Compound, Symmetry, Method, Result
Ca5As3, "P63/mcm, No. 193", r2SCAN meta-GGA, width of the spectral range with hyperbolic behavior 0.00 eV; CIELAB chroma 9; CIE 1976 lightness (L*) 64; a* (CIE 1976 L*a*b*) 2; color coordinate b* -9; α_sol (flat surface) 68 %
Na5Ge3, "P63/mcm, No. 193", r2SCAN meta-GGA, width of the spectral range with hyperbolic behavior 0.00 eV; CIELAB chroma 5; CIE 1976 lightness (L*) 70; a* (CIE 1976 L*a*b*) 5; color coordinate b* 2; smallest principal value of ħω_p 1.60 eV
TaMoRe2, "Fm-3m, No. 225", r2SCAN meta-GGA, width of the spectral range with hyperbolic behavior 0.00 eV; CIELAB chroma 8; CIE 1976 lightness (L*) 76; a* (CIE 1976 L*a*b*) 5; color coordinate b* -6; smallest principal value of ħω_p 5.79 eV
MgAuZn, "P4/nmm, No. 129", r2SCAN meta-GGA, width of the spectral range with hyperbolic behavior 0.00 eV; CIELAB chroma 5; CIE 1976 lightness (L*) 93; a* (CIE 1976 L*a*b*) -1; color coordinate b* 5; smallest principal value of ħω_p 7.49 eV
Ta3W2, "I4/mmm, No. 139", r2SCAN+rVV10, width of the spectral range with hyperbolic behavior 0.00 eV; CIELAB chroma 3; CIE 1976 lightness (L*) 78; a* (CIE 1976 L*a*b*) 0.00; color coordinate b* 3; smallest principal value of ħω_p 6.13 eV
CaAl, "Cmcm, No. 63", r2SCAN meta-GGA, width of the spectral range with hyperbolic behavior 0.48 eV; CIELAB chroma 4; CIE 1976 lightness (L*) 82; a* (CIE 1976 L*a*b*) 0.00; color coordinate b* 4; smallest principal value of ħω_p 2.47 eV
NbNi4Zn, F-43m, r2SCAN meta-GGA, width of the spectral range with hyperbolic behavior 0.00 eV; CIELAB chroma 4; CIE 1976 lightness (L*) 80; a* (CIE 1976 L*a*b*) -2; color coordinate b* -4; smallest principal value of ħω_p 3.23 eV
Rb3In3BiSb2, "P4/nmm, No. 129", r2SCAN+rVV10, width of the spectral range with hyperbolic behavior 0.68 eV; CIELAB chroma 10; CIE 1976 lightness (L*) 73; a* (CIE 1976 L*a*b*) -5; color coordinate b* 9; smallest principal value of ħω_p 0.69 eV
In6Ga, "Pbcm, No. 57", r2SCAN meta-GGA, width of the spectral range with hyperbolic behavior 0.00 eV; CIELAB chroma 0.0; CIE 1976 lightness (L*) 95; a* (CIE 1976 L*a*b*) 0.00; color coordinate b* 0.0; smallest principal value of ħω_p 5.03 eV
Ti2Ta3, "R-3m, No. 166", r2SCAN+rVV10, width of the spectral range with hyperbolic behavior 0.00 eV; CIELAB chroma 10; CIE 1976 lightness (L*) 71; a* (CIE 1976 L*a*b*) 10; color coordinate b* 0.0; smallest principal value of ħω_p 3.95 eV
VC, "P63/mmc, No. 194", r2SCAN+rVV10, width of the spectral range with hyperbolic behavior 0.00 eV; CIELAB chroma 3; CIE 1976 lightness (L*) 78; a* (CIE 1976 L*a*b*) 1; color coordinate b* 3; smallest principal value of ħω_p 3.19 eV
Co2C, Pnnm, r2SCAN meta-GGA, width of the spectral range with hyperbolic behavior 0.00 eV; CIELAB chroma 2; CIE 1976 lightness (L*) 76; a* (CIE 1976 L*a*b*) -1; color coordinate b* 2; smallest principal value of ħω_p 1.95 eV